Computed values

r²SCAN+rVV10 predicts that cerussite (PbCO3) (Pnma) has a net moment of 0.00 μB per atom.
r2SCAN meta-GGA predicts that otavite (CdCO3) has a net moment of 0.00 μB per atom.
r²SCAN+U predicts that LiNiTiO4 (C2/c) has a net moment of 0.00 μB per atom.
r²SCANh predicts that triclinic LiPbP3O9 (P-1) has a net moment of 0.00 μB per atom.
HSEsol predicts that tetragonal CuAlTe2 (I-42d) has a net moment of 0.00 μB per atom.
r2SCAN meta-GGA predicts that triclinic Ni7PdSn8 (P-1) has a net moment of 0.00 μB per atom.
r2SCAN meta-GGA predicts that Heusler TiMnCo2 (Fm-3m) has a net moment of 1.25 μB per atom.
r2SCAN meta-GGA predicts that hexagonal LuAgSn (P-62m) has a net moment of 0.00 μB per atom.
r²SCAN+rVV10 predicts that tetragonal Rb2MgSnTe4 (I-42m) has a net moment of 0.00 μB per atom.
r2SCAN meta-GGA predicts that Be2SnSiAs4 (I-4) has a net moment of 0.00 μB per atom.
r²SCAN+rVV10 predicts that cubic Y2AuSn (Fm-3m) has a net moment of 0.18 μB per atom.
HSE06 hybrid DFT gives tetragonal TiSnO3 a net moment of 0.00 μB per atom.